| Crystal | Space group | System | Theory | Lowest optical phonon at the zone centre (negative if imaginary) [cm⁻¹] |
|---|---|---|---|---|
| MgCdPt₂In₂ | P-4m2 | +2% biaxial strain in the (001) plane, other dimensions held | PET-OMAD-S (machine-learned potential) | 65.74 |